{"formula": "K4RbCsCl6", "sg": "C2/m, #12", "xc": "LDA", "electron effective mass [electron masses]": 0.41}